Simulation summary

[r2SCAN] Ni₄LaSrSi₂ in No. 187: magnitude of CQ(La) = 91.7 MHz, highest nuclear quadrupole resonance frequency of lanthanum = 19.6 MHz, EFG tensor eigenvalue Vzz for Si = 4.45 ×10²¹ V/m², EFG asymmetry parameter η at the Si site = 0.00
[r2SCAN] SnPt₄Mg₃ in No. 139: average volume of magnesium atoms by Bader partitioning = 5.2 Å^3, average volume of platinum atoms by Bader partitioning = 24.2 Å^3, average volume of tin atoms by Bader partitioning = 16.2 Å^3